First-principles data

Q: What does RPBE ΔSCF on r²SCAN+rVV10 geometries give for an F atom (in F5W; bonded to W, and to Al of the surface; F-W 2.12 Å, F-surface Al 1.83 Å) of reacted WF6 (split into F5W (on Al and Ni) and F (on Al)) on bare NiAl(110) (coverage 1.08 per nm²) (remark: not checked against measurements; other products may be lower)?
A: The F 1s CLS vs. W-bonded F in gas-phase WF₆ (WF of the adsorbate-free surface added) is -3.57 eV.

Task: estimate the RPBE ΔSCF on r²SCAN+rVV10 geometries result for an F atom (bonded to Si, and to W of the surface; F-Si 1.70 Å, F-surface W 2.22 Å) of intact adsorbed SiF4 on adsorbate-free W(110) (coverage 0.88 per nm²) (remark: not checked against measurements; partly dissociated, with a bond stretched by over 18%; at best metastable, as a reacted form is lower).
Answer: F 1s CLS vs. Si-bonded F in gas-phase SiF₄ (WF of the adsorbate-free surface added) -3.95 eV

Task: estimate the PBEsol ΔSCF on r²SCAN+rVV10 geometries result for an F atom (in F4W; bonded to W, and to Al of the surface) of reacted WF6 (split into F4W (on Al and Ru) and 2 × F (on Al and Ru)) on bare, unpassivated (110) RuAl (coverage 1.00 per nm²) (remark: not checked against measurements; other products may be lower).
Answer: F 1s CLS vs. W-bonded F in gas-phase WF₆ (WF of the adsorbate-free surface added) -3.33 eV

Q: What does r²SCAN ΔSCF on r²SCAN+rVV10 geometries give for an F atom (bonded to Si; F-Si 1.66 Å) of intact adsorbed SiF4 on a-InGaZnO₄ (6.9 OH/nm²) (coverage 0.86 per nm²) (remark: not checked against measurements; one small patch, and a learned potential made the glass; the surface is metastable, as it has a lower form; a bond of the surface opens)?
A: The F 1s binding energy minus that of F bonded to Si in gaseous SiF₄ is -3.04 eV, the F 1s initial-state shift vs. Si-bound F in SiF₄(g) is -1.11 eV and the screening term in ΔE_B(F 1s) relative to Si-bound F in SiF₄(g) is -1.93 eV.

Q: What does r²SCAN ΔSCF give for fluorine substituting for oxygen adjacent to silicon substituting for hafnium in hafnium zirconate in Pc (polar orthorhombic phase, Hf and Zr in alternate (001) planes, charge +1, on the O site with 2 Hf at 2.04 to 2.13 Å and 1 Zr at 2.17 Å, atom: F with 1 Hf at 2.07 Å, 1 Zr at 2.19 Å and 1 O at 2.63 Å, part of the defect) (remark: such values missed their lab check, which had only other elements)?
A: The F 1s core-level binding energy shift relative to substitutional F on the O site in charge state +1 is -0.86 eV, the F 1s initial-state CLS vs. F_O (q = +1) is -0.86 eV and the final-state component of the F 1s CLS (vs. F_O with q = +1) is 0.00 eV.

Q: What does PBEsol ΔSCF on r²SCAN+rVV10 geometries give for an F atom (in F4HMoO; bonded to Mo; one of 2 alike) of the adsorbed product of the step O-MoF5* + H2O → O-MoF4(OH)* + HF (earlier: MoF6 binds at O-H and loses F as HF) on hydroxylated monoclinic HfO2(-111), with 2.3 terminal OH and 2.3 bridging OH per nm² (coverage 0.76 per nm²) (remark: not checked against measurements; the product may have lower forms)?
A: The F 1s binding energy minus that of F bonded to Mo in gaseous MoF₆ is -2.70 eV.

Q: What does PBEsol ΔSCF on r²SCAN+rVV10 geometries give for an F atom (bonded to S; F-S 1.57 Å; one of 2 alike) of intact adsorbed SF4 on adsorbate-free Ir(111) (coverage 0.98 per nm²) (remark: not checked against measurements; at best metastable, as a reacted form is lower)?
A: The F 1s XPS chemical shift from F in the 1.56 Å F–S bond of gas-phase SF₄ (work function of the adsorbate-free surface added) is -3.03 eV.

Task: estimate the r²SCAN ΔSCF on r²SCAN+rVV10 geometries result for an F atom (bonded to Ta of the surface; F-surface Ta 1.88 Å) of reacted NF3 (split into N (on Ta) and 3 × F (on Ta)) on TaN(100) (cubic, clean, distorted) (coverage 0.65 per nm²) (remark: not checked against measurements; the thin slab distorts; the surface is metastable, as it has a lower form; the slab is probably too thin, so it may be 0.4 eV off; other products may be lower).
Answer: F 1s CLS vs. N-bonded F in gas-phase NF₃ (WF of the adsorbate-free surface added) -6.15 eV, initial-state contribution to the fluorine 1s chemical shift from fluorine bonded to nitrogen in NF₃ vapour, corrected by adding the adsorbate-free substrate's work function -3.17 eV and core-hole screening part of the F 1s CLS relative to F bonded to N in an isolated NF₃ molecule, with the pre-adsorption surface work function added to the binding energy -2.98 eV